Calculated properties

Compound; Space group; Method; Remark; Highest-frequency Γ mode without LO–TO splitting [1/cm]
PbHfMoO6; F-43m; DFT (PBE); without LO-TO splitting; 884